DFT results

formula	system	functional	result
third transition state in the aqueous cleavage of the Si-Ge bond of Si(OH)$_{3}$-GeH$_{3}$ (a cluster model of SiGe) by water (helped by NH$_{3}$)	3 further explicit waters, etchant at 1 mol/L, associative path; at this point: Si-Ge breaks	B3LYP-D4/C-PCM	r(Si–Ge_leaving) 2.963 angstrom; magnitude of the imaginary vibrational frequency 145 cm⁻¹
intermediate in the aqueous oxidation of the Si-Ge bond of Si(GeH3)2(OH)-GeH3 (a cluster model of SiGe) by H2O2 with HCl	3 further explicit waters, etchant at 1 mol/L, its parts already together, multistep oxidation; at this point: adduct	B3LYP-D4/C-PCM	r(Si–Ge_leaving) 2.405 angstrom
TS1 of the acid hydrolysis, with H$_{3}$O⁺ in aqueous solution, of the Si-Ge bond linking Si(OH)$_{3}$ and GeH$_{3}$ in a SiGe cluster model	3 further explicit waters, etchant at 1 mol/L, associative path; at this point: Si-O forms	B3LYP-D4/C-PCM	r(Si–Ge_leaving) 2.385 angstrom; magnitude of the imaginary vibrational frequency 80 cm⁻¹; length of the forming Si–O bond 2.232 angstrom; attack angle relative to the bond to the leaving group 82 °
the third transition state in the aqueous cleavage of the Si-Ge bond of Si(OH)3-Ge(GeH3)3 (a cluster model of SiGe) by F⁻	3 further explicit waters, etchant at 1 mol/L, associative path; at this point: H transfer	B3LYP-D4/C-PCM	r(Si–Ge_leaving) 4.023 angstrom; magnitude of the imaginary vibrational frequency 1306 cm⁻¹
intermediate in the aqueous oxidation of the Si-Ge bond of Si(GeH3)2(OH)-GeH3 (a cluster model of SiGe) by H2O2 with HF	3 further explicit waters, etchant at 1 mol/L, its parts already together, multistep oxidation; at this point: adduct	B3LYP-D4/C-PCM	r(Si–Ge_leaving) 2.397 angstrom
first transition state in the aqueous cleavage of the Si-Ge bond of SiH2-Ge on an edge of a ten-atom cage cut from silicon and capped with H, as on a (100) face, with Si elsewhere (a cluster model of SiGe) by HF	3 further explicit waters, etchant at 1 mol/L, associative path; at this point: Si-F forms and H transfer	B3LYP-D4/C-PCM	r(Si–Ge_leaving) 2.677 angstrom; magnitude of the imaginary vibrational frequency 44 cm⁻¹; length of the forming Si–F bond 1.742 angstrom; attack angle relative to the bond to the leaving group 174 °
the second transition state in the aqueous cleavage of the Si-Ge bond of SiH2(OH)-GeH3 (a cluster model of SiGe) by OH⁻ with N(CH3)4⁺	3 further explicit waters, etchant at 1 mol/L, its parts already together, associative path; at this point: Si-Ge breaks	B3LYP-D4/C-PCM	r(Si–Ge_leaving) 2.711 angstrom; magnitude of the imaginary vibrational frequency 45 cm⁻¹
the first intermediate in the aqueous cleavage of the Si-Ge bond of SiH(GeH3)(SiH3)-GeH3 (a cluster model of SiGe) by OH⁻	3 further explicit waters, etchant at 1 mol/L, associative path; at this point: adduct	B3LYP-D4/C-PCM	r(Si–Ge_leaving) 2.889 angstrom; length of the new Si-O bond 1.781 angstrom; angle of the new bond relative to the bond to the leaving group 176 °